Simulation summary

We ran r2SCAN+rVV10 on the (11-20) surface of AlB2-type ZrB2 [P6/mmm] and found that its workfunction is 4.10 eV. In the lab, ZrB2 (P6/mmm) shows a work function of 3.7 eV (probably effective work function, type uncertain, thermionic emission).
We ran PBEsol on ScAu₂In (110) [Fm3̄m] and found that its workfunction is 4.25 eV.
When Au₂ZrAl (211) [Fm3̄m] is calculated with r2SCAN+rVV10, the workfunction is 4.13 eV.